| Formula | Symmetry | Method | Average distance from C to its 7 nearest neighbors [Å] |
|---|---|---|---|
| GaCo₅BC | Imm2 | PBEsol | 1.983 |